Simulation summary

We ran rSCAN on Sc2SiGe (Pm) (remark: doubtful: it includes the strain energy of another functional's geometry) and found that its energy of mixing from ScSi and ScGe in the Cmcm structure is 10.20 meV/atom. We ran rSCAN on Sc4Si3Ge (Cm) (remark: doubtful: it includes the strain energy of another functional's geometry) and found that its energy of mixing from ScSi and ScGe in the Cmcm structure is 5.791 meV/atom. We ran rSCAN on Sc4SiGe3 (Cm) (remark: doubtful: it includes the strain energy of another functional's geometry) and found that its energy of mixing from ScSi and ScGe in the Cmcm structure is 6.001 meV/atom.